Simulation summary

We ran r2SCAN on LaY2Fe2Ni7 (C2) and found that its formation energy from the elements is -0.25 eV per atom. We ran TM on a two-dimensional (2D) nanosheet of S₄SnZr (Cm, monoclinic) (1-layer-thick film) (remark: doubtful: it includes the strain energy of another functional's geometry) and found that its formation energy from the elements is -1.02 eV per atom. We ran PBEsol on strontium monoaluminate (Ama2, orthorhombic) and found that its formation energy from the elements is -3.07 eV per atom. In experiments on SrAl2O4 (α, P21), the formation enthalpy is -2338.9 kJ/mol (298 K). When Cu₂S₂TeZr (C2/m, monoclinic) is calculated with r2SCAN, the formation energy from the elements is -0.87 eV per atom. When AlMo₂PtTiW₃ (P1, triclinic) is calculated with PBEsol, the formation energy from the elements is -0.18 eV per atom. When O₁₁SrTa₄ (P6₃22, hexagonal) is calculated with MACE-MPA-0 (machine-learned potential), the formation energy from the elements is -3.14 eV per atom. We ran PET-OMat-S+D3(BJ) (machine-learned potential) on ordered MgGeSb₀.₅As₁.₅ (C2, monoclinic) and found that its formation energy from the elements is -0.15 eV per atom. We ran r2SCAN+D3(BJ)-ATM+SOC on CaCuAs (I41md) (remark: doubtful: it includes the strain energy of another functional's geometry) and found that its formation energy from the elements is -0.89 eV per atom.